a-InGaZnO₄ (6.9 OH/nm²), reaction O-InEt2* + H2O → O-InEt(OH)* + C2H6 (co-reactant's ligand exchange; following O-H* + InEt3 → O-InEt2* + C2H6; the grafted In is bonded to two O of the surface), 1.16 nm² supercell by r2SCAN+rVV10 (remark: one patch of a glass that a learned potential made; other bonds change too) -> H-C distance at the transition state (a bond that the reaction forms) 1.37 Å, In-O distance at the transition state (a bond that the reaction forms) 3.11 Å, O-H distance at the transition state (a bond that the reaction breaks) 1.28 Å, In-C distance at the transition state (a bond that the reaction breaks) 2.42 Å, lower bound on the transition state's imaginary frequency 1136 cm-1
otherwise clean (110)-oriented GaAs surface, reaction AsH2C(CH3)3(g) + CH3* → AsHC(CH3)3* + CH4(g) (exchange with a surface group; the molecule's H atom bonds to the surface group's C atom, and the rest of the molecule stays on the surface) at a surface Ga atom, H adsorbed on a neighbouring As atom, 1.35 nm² slab cell by r2SCAN+rVV10 -> H-C distance at the transition state (a bond that the reaction forms) 1.43 Å, As-H distance at the transition state (a bond that the reaction breaks) 1.84 Å, Ga-C distance at the transition state (a bond that the reaction breaks) 2.16 Å, lower bound on the transition state's imaginary frequency 1142 cm-1
hydroxylated wurtzite ZnO(10-10), with 3.0 terminal OH, 3.0 bridging OH and 3.0 H2O per nm², reaction O-H* + AlMe3 → O-AlMe2* + CH4 (first ligand exchange), 1.34 nm² cell by r2SCAN+rVV10 -> H-C distance at the transition state (a bond that the reaction forms) 1.33 Å, Al-O distance at the transition state (a bond that the reaction forms) 1.82 Å, O-H distance at the transition state (a bond that the reaction breaks) 1.33 Å, Al-C distance at the transition state (a bond that the reaction breaks) 2.14 Å, lower bound on the transition state's imaginary frequency 914 cm-1